Simulation summary

crystal & symmetry & case & theory & theoretical band gap [eV] \\
\hline
Nb2VSiGe5 & C2, no. 5 & - & DFT-HSE06 & 0.0 \\
NbCoCu4 & F-43m, no. 216 & +3% biaxial strain in the (001) plane & r2SCAN+rVV10 & 0.0 \\
CdGa2SiO6 & R3, no. 146 & - & DFT-r2SCAN & 2.9 \\
BeCd5Te6 & P3m1, no. 156 & +2.4% biaxial strain in the (11-20) plane, other dimensions held & DFT-PBEsol & 0.6 \\